Computed values

r2SCAN run on an extra N atom in amorphous Ru80P20, in one cell, at the highest saddle of the easiest endless path, with nearby atoms Ru 1.87, Ru 1.89, Ru 1.93 Å away (remark: a learned potential made the glass) finished: imaginary vibrational frequency of N in the fixed host (lowest of three modes) = 330 cm⁻¹, vibrational frequency of N in the fixed host (middle of three modes) = 559 cm⁻¹, vibrational frequency of N in the fixed host (highest of three modes) = 815 cm⁻¹